Calculated properties

Within HSE06 on r2SCAN geometries, an In atom (bonded to 6 O at 2.08 to 2.33 Å) in a-InGaZnO4 (cooling rate 270 K/ps) (defect-free, quenched sample 6) (remark: such values missed their lab check, which had only other elements; a learned potential made the glass) is found to have a ¹¹⁵In quadrupole coupling C_Q (eQV_zz/h) of 154 MHz.